First-principles data

alpha-cristobalite GeO2 (P41212), Sb substituting for Ge, 1 in 8
functional: DFT-PBEsol
M_tot per cell: 1 μB
largest atomic spin magnetic moment: 0.210 μB

ZrMoGe (Pnma, no. 62)
functional: DFT-r2SCAN
volume: 17 Å³/atom

AgFeRh₄AlGa (I4̄m2, no. 119)
functional: DFT-PBEsol
E_form: -0.4 eV/atom

K2NaNbSe4 (I-42m), (100) surface, 15.9 Å film
functional: DFT (LDA)
remark: doubtful: it includes the strain energy of another functional's geometry
specific surface energy: 0.3 J/m²

Sr₂Ir, (110)-oriented film, about 8 Å thick
functional: mBEEF
electronic DOS in a window of about ±0.2 eV centered on the Fermi energy: 0.814 states/eV per atom

Mn₂AlSi (I4/mmm, no. 139)
functional: PBEsol+DMFT
calculated electronic band gap: 0.0 eV

BaB₂PbO₆ (R3̄, no. 148), P replacing O (P_O), 1 in 24
functional: DFT-r2SCAN
substitutional energy: 5.4 eV

CaRh3Ge2 (P6/mmm)
functional: DFT-HSE06
single-crystal elastic constant C44: 87.10 GPa
polycrystalline Poisson's ratio ν (Hill average): 0.269
isotropic aggregate VP: 5.717 km s⁻¹
vt (polycrystal): 3.212 km s⁻¹
θD^el: 414.0 K

Co₃Pd₂ (P6₃/mmc, no. 194), In replacing Pd (In_Pd), 25% In
functional: PBEsol+DMFT
maximum dynamically screened moment of a d shell in the paramagnetic state: 1.778 μB
max. instantaneous d moment: 1.935 μB

ZrFeP (Pnma, no. 62)
functional: MACE-MPA-0 (machine-learned potential)
bulk modulus B0: 187 GPa

CaCoGa₄ (Pmma, no. 51), neutral missing Ca atom (v_Ca), 24-atom cell
functional: DFT-PBEsol
electronic DOS in a window of about ±0.4 eV centered on the Fermi energy: 0.452 states/eV per atom

PtPd₅Cu₆ (Cmmm, no. 65), (010) slab, 12.6 Å film
functional: DFT-r2SCAN
specific surface energy: 1.7 J/m²

BeCu₂GeTe₄ (I4̄, no. 82), neutral F at an interstitial site (Fᵢ), 40-atom cell, from the pure elements
functional: AM05
remark: doubtful: it includes the strain energy of another functional's geometry
energy of formation: -2.5 eV

NiS₆F₂ (C2/m, no. 12), isolated sheet, 2 layers
functional: DFT-HSE06
remark: not the ground state; doubtful: the k-points may have missed a band edge, or a crossing of bands
electron affinity (EA): 3.9 eV

WMo₂Co₂ (I4mm, no. 107)
functional: EAM (force field)
bulk modulus B0: 210 GPa

Co₃Ni₅Cu₂ (P3m1, no. 156), Fe replacing Co (Fe_Co) (site 3 of 3), 16.7% Fe
functional: PBEsol+SOC
electronic DOS in a window of about ±0.4 eV centered on the Fermi energy: 1.096 states/eV per atom
M_tot per cell: 17.24 μB
largest atomic spin magnetic moment: 2.366 μB
maximum absolute site-resolved orbital moment m_orb: 0.075 μB

Au₂Cu₂Sn (P4/mbm, no. 127), (100) slab, 13.8 Å film
functional: DFT-r2SCAN
WF: 4.4 eV

ZrPdAg (P6₃/mmc, no. 194), (112̄0) slab, 7.1 Å film
functional: HSE03
remark: doubtful
electronic DOS in a window of about ±0.2 eV centered on the Fermi energy: 0.875 states/eV per atom

In2Ga3P3S3 (Pm), neutral Ga vacancy (next to 3 P and 1 S), 33-atom cell
functional: DFT-HSE06
remark: doubtful
calculated maximum bandgap in the neighbourhood of the Fermi energy: 0.709 eV
M_tot per cell: 0.500 μB
largest atomic spin magnetic moment: 0.144 μB

SrMg₂InGe (I4mm, no. 107)
functional: HLE17
electronic DOS in a window of about ±0.4 eV centered on the Fermi energy: 0.280 states/eV per atom

Ga4Al4AsPSb6 (Cm)
functional: DFT-r2SCAN
mean nearest-neighbour (NN) distance of arsenic for a coordination number of 4: 2.556 angstrom
mean nearest-neighbour (NN) distance of phosphorus for a coordination number of 4: 2.485 angstrom

InAlO₃ (R3, no. 146), neutral missing In atom (v_In) (3-fold site), 40-atom cell, from the pure elements
functional: PET-OMat-S+D3(BJ) (machine-learned potential)
energy of formation: 7.0 eV

Hf3Zr2S4Se6, sheet
functional: DFT (LDA)
electron affinity (EA): 5.4 eV

tetragonal iron disilicide, (110) slab, 5.7 Å film
functional: optB86b-vdW
remark: doubtful: it includes the strain energy of another functional's geometry
specific surface energy: 2.1 J/m²